When an ordered Zr0.5Ti0.5O2(100) slab (C2/m, No. 12) (12.2 Å film) is calculated with DFT-PBE, the E_vac − E_CBM is 3.83 eV.
We ran DFT-PBEsol on Zn-site Li (Li_Zn) in ordered Cd0.75Zn0.25S0.75Se0.25 (Pm, No. 6) (1 in 4) and found that its lattice constant a is 6.700 Å, its unit cell dimension b is 4.076 Å, its unit-cell parameter c is 7.085 Å, its mean distance between the dopant and its 4 nearest neighbours is 2.450 Å and its change in average atomic volume is -0.046 %.
We ran PET-OMat-S (machine-learned potential) on a CeFeNiSi(001) slab (Cmcm, No. 63) (4.0 Å film) and found that its surface energy σ is 1.49 J/m^2.
We ran PET-OMat-S+D3(BJ) (machine-learned potential) on ordered WSe1.5Te0.5 (Pmn2_1, No. 31) and found that its Voigt–Reuss–Hill shear modulus is 33.85 GPa and its Hill-averaged Young's modulus is 83.66 GPa.
When Ti-site Bi (Bi_Ti) in ordered inverse spinel Zn2TiO4 (1 in 4) is calculated with DFT-r2SCAN, the calculated largest eigenvalue gap in the neighborhood of the Fermi level is 1.052 eV and the calculated HOMO-LUMO gap is 0.000 eV. In the lab, undoped Zn2TiO4 (cubic inverse spinel, Fd-3m) shows an optical gap of 3.56 eV (direct Tauc plot, phase assigned within multiphase powder, diffuse reflectance Tauc plot).
We ran r2SCAN+rVV10 on W3MoSe8 (P-6m2) and found that its calculated largest eigenvalue gap in the neighborhood of the Fermi level is 1.012 eV and its calculated HOMO-LUMO gap is 1.012 eV.
We ran PET-OMat-S (machine-learned potential) on Fe5Pt3Ni4 (Pm, No. 6) and found that its E_f is -0.14 eV per atom.
We ran DFT-PBEsol on a PbSiC2(11-20) slab (R3m, No. 160) (5.1 Å film) and found that its work function φ is 4.65 eV.
When a neutral Si monovacancy (V_Si) (site 2 of 3) in ordered Ge0.625Si0.375 (P3m1, No. 156) (32-atom cell) is calculated with DFT-PBE, the mean outward displacement of first-shell atoms from the defect site is -0.118 Å and the largest displacement magnitude among host-lattice atoms is 0.509 Å.
We ran DFT-PBE on a NiCu3(110) slab (Pmmm, No. 47) (6.2 Å film) and found that its surface energy σ is 1.44 J/m^2.
When Hg6SeTe5 (Cm, No. 8) is calculated with PET-OMAD-S (machine-learned potential), the E_f is -0.14 eV per atom.
We ran DFT-PBE on a film, in (100) orientation, of SiO2 (about 8 Å thick) and found that its lattice constant a is 2.690 Å, its unit cell dimension b is 4.236 Å, its average nearest-neighbor distance ⟨d_NN⟩ is 1.744 Å and its thickness t measured between outermost atomic centres is 8.154 Å.
When ordered PtSi0.25Ge0.75 (I4mm, No. 107) is calculated with DFT-r2SCAN, the electronic density of states near the Fermi level (within about 0.4 eV) is 0.184 states/eV per atom.
We ran DFT-PBEsol on TiP (P6_3/mmc, No. 194) and found that its electronic density of states near the Fermi level (within about 0.2 eV) is 0.351 states/eV per atom.
When a neutral As monovacancy (V_As) in In3AsSb2 (I-4m2, No. 119) (30-atom cell, from the pure elements) is calculated with DFT-PBEsol, the defect formation energy is 2.38 eV.
We ran SevenNet-0 (machine-learned potential) on P-site Ge (Ge_P) in ordered In0.5Al0.5P0.5As0.5 (P3m1, No. 156) (1 in 9) and found that its energy of substitution is 1.00 eV.
We ran DFT (LDA) on a zinc blende GaN(110) slab (11.3 Å film) and found that its E_vac − E_VBM is 6.06 eV. Experimentally, GaN (P63mc) has an ionisation energy of 7.5 eV (p-type; sum of electron affinity and band gap).
We ran DFT-PBEsol on a NbSb2(010) slab (C2/m, No. 12) (5.4 Å film) and found that its electronic density of states near the Fermi level (within about 0.2 eV) is 0.733 states/eV per atom.
When a neutral Al vacancy (site 3 of 4) in InAlP2 (R3m) (48-atom cell) is calculated with PBE+D3(BJ) (remark: doubtful: the moment doesn't fit the electron count, so bands are partly filled on this k-mesh), the total spin magnetic moment of the cell is 2.209 Bohr magnetons and the largest local spin magnetic moment μ_spin is 0.251 Bohr magnetons.
When a CoPdNi(11-20) slab (P3m1, No. 156) (7.8 Å film) is calculated with DFT-PBEsol, the surface energy σ is 2.16 J/m^2.
When Sb3AsO6 (P21) is calculated with PBE+D3(BJ), the E_f is -1.26 eV per atom.
We ran optB88-vdW on Sb substituting for Se in PtSSe (P2/m) (25% Sb) and found that its electronic density of states near the Fermi level (within about 0.4 eV) is 0.234 states/eV per atom.
We ran DFT-HSE06 on ZnAlCrS4 (Imma) (remark: doubtful: it includes the strain energy of another functional's geometry) and found that its enthalpy of mixing ΔH_mix from the I41/amd end members ZnCr2S4 and ZnAl2S4 is -3.423 meV per atom.
We ran DFT (LDA) on the (100) surface of CoCuSi2 (Pmn21) (6.8 Å film) (remark: doubtful: it includes the strain energy of another functional's geometry) and found that its surface energy σ is 2.06 J/m^2.
When S-site Bi (Bi_S) in ordered HfS0.5Se1.5 (P-3m1, No. 164) (1 in 6) is calculated with DFT-r2SCAN (remark: doubtful: it includes the strain energy of another functional's geometry), the energy of substitution is 3.73 eV.
When a 2D slab of WSeTe (P6_3mc, No. 186) (3 layers) is calculated with DFT (LDA) (remark: doubtful), the work function φ is 3.59 eV.
When a Zr3CN2(001) slab (I4/mmm, No. 139) (20.9 Å film) is calculated with DFT-PBE, the electronic density of states near the Fermi level (within about 0.2 eV) is 0.261 states/eV per atom.
When the (100) surface of KC (Immm) (7.0 Å film) is calculated with HSE03, the calculated min. direct gap is 3.757 eV.
When an AuCu2Sn(010) slab (Cmcm, No. 63) (9.6 Å film) is calculated with DFT-PBEsol, the work function φ is 4.61 eV.
We ran DFT-PBEsol on a (001) film of RhCo (about 8 Å thick ({10-11} on the underlying hexagonal axes), with Ni for the outermost Co) and found that its work function φ is 4.96 eV.
When a Zr6CN5(010) slab (Cmmm, No. 65) (6.9 Å film) is calculated with DFT-PBEsol, the work function φ is 2.47 eV.
When the (110) surface of Hf2Pd (I4/mmm) (9.2 Å film) is calculated with DFT-PBE (remark: doubtful: it includes the strain energy of another functional's geometry), the surface energy σ is 1.87 J/m^2.